Computed values

At the HSE level, a (10-10) slab of Zr3CoAl3Sn2 (P-62m) (18.1 Å thick layer) shows a net moment of 0.13 μB/atom.
At the HSE level, a neutral Sc interstitial in BaScCuTe3 (Cmcm) (36-atom cell, from the pure elements) (remark: doubtful: it includes the strain energy of another functional's geometry) shows a defect formation energy of 1.95 eV.
At the sX-LDA level, a (0 0 1) slab of MgCuP (P4/nmm) (12.2 Å thick layer) shows an ionization energy of 3.56 eV.
According to LDA, TaW3Se8 (Imm2) has a density of states within about 0.4 eV of the Fermi level of 0.291 states/eV per atom.
At the GGA-PBEsol level, a (1 1 0) slab of Ti4RuPd (P4/mmm) (8.6 Å thick layer) shows a work function of 4.21 eV.
According to r²SCAN, Rb2K2OBr2 (I4/mmm) (remark: doubtful) has a hole mass (harmonic mean over directions) of 1.661 m_e.
According to mTASK, a neutral vacant In site (VIn) in CaMgIn (I4/mmm) (supercell size: 30 atoms) has a density of states within about 0.4 eV of the Fermi level of 0.480 states/eV per atom.
According to HSE, a (0 1 0) slab of Sr2Sc2O5 (C2/m) (4.1 Å thick layer) has a mean distance to the nearest neighbour of 2.051 Å, a distance between the film's outermost nuclei of 2.153 Å and a shortest distance between two atoms of 1.914 Å.